Computed values

Crystal	System	Functional	Remark	Electron-impact ionisation rate coefficient for Maxwellian electrons at kT = 2 eV [m³/s]	Electron-impact ionisation rate coefficient for Maxwellian electrons at kT = 3 eV [m³/s]	Electron-impact ionisation rate coefficient for Maxwellian electrons at kT = 5 eV [m³/s]	Electron-impact ionisation rate coefficient for Maxwellian electrons at kT = 10 eV [m³/s]
gaseous SOBr	name: bromooxosulfur	binary-encounter-Bethe (BEB) theory on Hartree-Fock orbitals with an ωB97M-V threshold	not checked against measurements	1.7e-16	1.5e-15	1e-14	5.4e-14
gaseous GeCl3(acac)	name: (acetylacetonato)trichlorogermane	binary-encounter-Bethe (BEB) theory on Hartree-Fock orbitals with an ωB97M-V threshold	not checked against measurements	3.9e-16	3.7e-15	2.7e-14	1.5e-13
gaseous GeO	name: germanium monoxide	binary-encounter-Bethe (BEB) theory on Hartree-Fock orbitals with an ωB97M-V threshold	not checked against measurements	1e-16	9.6e-16	6.6e-15	3.4e-14
gaseous MgClI	name: chloroiodomagnesium	binary-encounter-Bethe (BEB) theory on Hartree-Fock orbitals with an ωB97M-V threshold	not checked against measurements	5.1e-16	3.9e-15	2.3e-14	1e-13
gaseous GeH3(NiPr2)	name: (diisopropylamino)germane	binary-encounter-Bethe (BEB) theory on Hartree-Fock orbitals with an ωB97M-V threshold	not checked against measurements	6.1e-16	4.3e-15	2.8e-14	1.5e-13
gaseous HfCl2(OEt)	name: dichloro(ethoxo)hafnium	binary-encounter-Bethe (BEB) theory on Hartree-Fock orbitals with an ωB97M-V threshold	not checked against measurements; Hartree-Fock's electronic state may differ from DFT's	5.8e-16	3.7e-15	2.3e-14	1.2e-13
gaseous NbF5(CO)	name: carbonylpentafluoroniobium	binary-encounter-Bethe (BEB) theory on Hartree-Fock orbitals with an ωB97M-V threshold	not checked against measurements; its ionization threshold is unsure; Hartree-Fock's electronic state may differ from DFT's	1e-17	2.3e-16	3.4e-15	3.4e-14
gaseous SiF4(thf)	name: tetrafluoro(tetrahydrofuran)silicon	binary-encounter-Bethe (BEB) theory on Hartree-Fock orbitals with an ωB97M-V threshold	not checked against measurements	9.4e-17	1.1e-15	1e-14	7.5e-14
gaseous GeMe2(NH2)2	name: diaminodimethylgermane	binary-encounter-Bethe (BEB) theory on Hartree-Fock orbitals with an ωB97M-V threshold	not checked against measurements	3.4e-16	2.7e-15	1.8e-14	9.6e-14
gaseous Cp	name: cyclopentadienyl radical	binary-encounter-Bethe (BEB) theory on Hartree-Fock orbitals with an ωB97M-V threshold	not checked against measurements	4.1e-16	2.7e-15	1.5e-14	7.5e-14
gaseous Sb2	name: diantimony	binary-encounter-Bethe (BEB) theory on Hartree-Fock orbitals with an ωB97M-V threshold	not checked against measurements	1.6e-15	8.6e-15	3.7e-14	1.3e-13
gaseous AlMe2Et	name: ethyldimethylaluminium	binary-encounter-Bethe (BEB) theory on Hartree-Fock orbitals with an ωB97M-V threshold	not checked against measurements	3.7e-16	3e-15	2e-14	1.1e-13
gaseous ReO2F2	name: difluorodioxorhenium	binary-encounter-Bethe (BEB) theory on Hartree-Fock orbitals with an ωB97M-V threshold	not checked against measurements; its ionization threshold is unsure; Hartree-Fock's electronic state may differ from DFT's	3.9e-17	4.4e-16	4.2e-15	3.2e-14
gaseous TiCpF3	name: (cyclopentadienyl)trifluorotitanium	binary-encounter-Bethe (BEB) theory on Hartree-Fock orbitals with an ωB97M-V threshold	not checked against measurements; Hartree-Fock's electronic state may differ from DFT's	2.4e-16	1.9e-15	1.3e-14	8.1e-14
gaseous Rh(EtCp)2	name: bis(ethylcyclopentadienyl)rhodium	binary-encounter-Bethe (BEB) theory on Hartree-Fock orbitals with an ωB97M-V threshold	not checked against measurements; Hartree-Fock's electronic state may differ from DFT's	2.8e-15	1.3e-14	6.1e-14	2.7e-13
gaseous BrF3	name: bromine trifluoride	binary-encounter-Bethe (BEB) theory on Hartree-Fock orbitals with an ωB97M-V threshold	not checked against measurements	2.6e-17	3.3e-16	3.3e-15	2.5e-14
gaseous MnS	name: manganese monosulfide	binary-encounter-Bethe (BEB) theory on Hartree-Fock orbitals with an ωB97M-V threshold	not checked against measurements; its ionization threshold is unsure; Hartree-Fock's electronic state may differ from DFT's	8.9e-16	5e-15	2.3e-14	8.4e-14
gaseous GaF3(NCMe)	name: (acetonitrile)trifluorogallium	binary-encounter-Bethe (BEB) theory on Hartree-Fock orbitals with an ωB97M-V threshold	not checked against measurements; its ionization threshold is unsure	4.2e-17	6.1e-16	6.4e-15	4.8e-14
gaseous GeCpCl3	name: trichloro(cyclopentadienyl)germane	binary-encounter-Bethe (BEB) theory on Hartree-Fock orbitals with an ωB97M-V threshold	not checked against measurements	4.8e-16	4e-15	2.7e-14	1.5e-13
gaseous CuI2	name: copper diiodide	binary-encounter-Bethe (BEB) theory on Hartree-Fock orbitals with an ωB97M-V threshold	not checked against measurements; its ionization threshold is unsure; Hartree-Fock's electronic state may differ from DFT's	9.1e-16	5.5e-15	2.7e-14	1.1e-13
gaseous ZnCl(StBu)	name: (tert-butanethiolato)chlorozinc	binary-encounter-Bethe (BEB) theory on Hartree-Fock orbitals with an ωB97M-V threshold	not checked against measurements	5e-16	3.9e-15	2.6e-14	1.3e-13
gaseous HfMeCl3	name: trichloro(methyl)hafnium	binary-encounter-Bethe (BEB) theory on Hartree-Fock orbitals with an ωB97M-V threshold	not checked against measurements; Hartree-Fock's electronic state may differ from DFT's	2e-16	2.2e-15	1.8e-14	1e-13
gaseous VMe2	name: dimethylvanadium	binary-encounter-Bethe (BEB) theory on Hartree-Fock orbitals with an ωB97M-V threshold	not checked against measurements; Hartree-Fock's electronic state may differ from DFT's	5.5e-16	3.4e-15	1.8e-14	8.3e-14
gaseous Fe(CO)(NO)	name: carbonyl(nitrosyl)iron	binary-encounter-Bethe (BEB) theory on Hartree-Fock orbitals with an ωB97M-V threshold	not checked against measurements; its ionization threshold is unsure; Hartree-Fock's electronic state may differ from DFT's; spin-contaminated	3e-16	1.7e-15	9.6e-15	4.9e-14
gaseous ZrCpBr	name: bromo(cyclopentadienyl)zirconium	binary-encounter-Bethe (BEB) theory on Hartree-Fock orbitals with an ωB97M-V threshold	not checked against measurements; Hartree-Fock's electronic state may differ from DFT's	1.7e-15	8.6e-15	4.1e-14	1.7e-13
gaseous SnMe2F	name: fluorodimethyltin	binary-encounter-Bethe (BEB) theory on Hartree-Fock orbitals with an ωB97M-V threshold	not checked against measurements	3.8e-16	2.4e-15	1.4e-14	7e-14
gaseous Co(CO)2(NO)(PH3)	name: dicarbonyl(nitrosyl)(phosphine)cobalt	binary-encounter-Bethe (BEB) theory on Hartree-Fock orbitals with an ωB97M-V threshold	not checked against measurements; its ionization threshold is unsure; Hartree-Fock's electronic state may differ from DFT's; spin-contaminated	2.9e-16	2e-15	1.3e-14	7.4e-14
gaseous IrCl(CO)3	name: tricarbonylchloroiridium	binary-encounter-Bethe (BEB) theory on Hartree-Fock orbitals with an ωB97M-V threshold	not checked against measurements; Hartree-Fock's electronic state may differ from DFT's	3.8e-16	3e-15	1.9e-14	1e-13
gaseous WOCl4(NHMe2)	name: tetrachloro(dimethylamine)oxotungsten	binary-encounter-Bethe (BEB) theory on Hartree-Fock orbitals with an ωB97M-V threshold	not checked against measurements; Hartree-Fock's electronic state may differ from DFT's	2.7e-16	3e-15	2.4e-14	1.5e-13
gaseous InMeI	name: iodo(methyl)indium	binary-encounter-Bethe (BEB) theory on Hartree-Fock orbitals with an ωB97M-V threshold	not checked against measurements	9.2e-16	5.6e-15	2.8e-14	1.1e-13
gaseous FeBr(CO)	name: bromo(carbonyl)iron	binary-encounter-Bethe (BEB) theory on Hartree-Fock orbitals with an ωB97M-V threshold	not checked against measurements; Hartree-Fock's electronic state may differ from DFT's	2.8e-16	2.2e-15	1.4e-14	6.7e-14
gaseous Ta(SiCl3)Cl4	name: tetrachloro(trichlorosilyl)tantalum	binary-encounter-Bethe (BEB) theory on Hartree-Fock orbitals with an ωB97M-V threshold	not checked against measurements; Hartree-Fock's electronic state may differ from DFT's	3.8e-16	3.8e-15	3e-14	1.7e-13